Computed values

| formula | space group | system | theory | remark | result |
|---|---|---|---|---|---|
| PdCsCl$_{3}$ | Ibam, No. 72 | conduction-band electrons | r2SCAN with spin–orbit coupling | - | Seebeck coefficient at 300 K and a carrier concentration of 1e+18 cm⁻³ -709 μV K⁻¹; Seebeck coefficient at 300 K and a carrier concentration of 1e+19 cm⁻³ -512 μV K⁻¹; Seebeck coefficient at 300 K and a carrier concentration of 1e+20 cm⁻³ -317 μV K⁻¹; Seebeck coefficient at 300 K and a carrier concentration of 1e+21 cm⁻³ -136 μV K⁻¹ |
| BeHg$_{3}$Te$_{4}$ | I$\bar{4}$2m, No. 121 | conduction-band electrons | HSE06 with spin–orbit coupling | - | Seebeck coefficient at 600 K and a carrier concentration of 1e+18 cm⁻³ -239 μV K⁻¹; Seebeck coefficient at 600 K and a carrier concentration of 1e+19 cm⁻³ -95 μV K⁻¹ |
| RuLaCa$_{2}$O$_{6}$ | P$\bar{1}$, No. 2 | 600 K | r2SCAN meta-GGA | - | phononic part of the thermal conductivity 1.6 W/(m·K); κ$_{lat}$ without phonon-isotope scattering 1.6 W/(m·K); lattice thermal conductivity of a polycrystal with 100 nm grains 1.5 W/(m·K); lattice contribution to the thermal diffusivity 0.55 mm²/s; isochoric heat capacity Cv 2.94 MJ/(m³ K); C$_{v}$-weighted anharmonic phonon linewidth as % of frequency 7.1 |
| Rb2C2O4 | Pbam | holes | r2SCAN with spin–orbit coupling | The holes are so heavy that they may hop rather than move in bands, which the calculation assumes | Seebeck coefficient at 600 K and a carrier concentration of 1e+18 cm⁻³ 812 μV K⁻¹; Seebeck coefficient at 600 K and a carrier concentration of 1e+19 cm⁻³ 613 μV K⁻¹; Seebeck coefficient at 600 K and a carrier concentration of 1e+20 cm⁻³ 415 μV K⁻¹; Seebeck coefficient at 600 K and a carrier concentration of 1e+21 cm⁻³ 217 μV K⁻¹ |
| CaMnSe$_{2}$O$_{8}$ | I$\bar{4}$m2, No. 119 | 300 K | r2SCAN+U | - | median mean free path of heat carriers 3.8 nm; median phonon group velocity (heat-carrying modes) 2.3 km s⁻¹; κ-weighted median phonon relaxation time 1.4 ps |
| InAgLa$_{2}$S$_{5}$ | Cmc2$_{1}$, No. 36 | - | r2SCAN meta-GGA | without LO-TO splitting | highest phonon wavenumber at q = 0 (without LO–TO splitting) 328 1/cm |
| BeCdSe$_{2}$ | Pna2$_{1}$, No. 33 | - | r2SCAN meta-GGA | - | pressure shift rate of the highest-frequency vibrational mode 9.9 cm-1/GPa; Grüneisen parameter of the highest-frequency mode 1.27; smallest Gruneisen parameter of phonon modes at 50 cm-1 and above -1.1; bulk modulus (K) 64 GPa |
| TiSr$_{2}$O$_{3}$F$_{2}$ | P4/nmm, No. 129 | 300 K | r2SCAN meta-GGA | - | median mean free path of heat carriers 5.0 nm; median phonon group velocity (heat-carrying modes) 2.8 km s⁻¹; κ-weighted median phonon relaxation time 2.3 ps |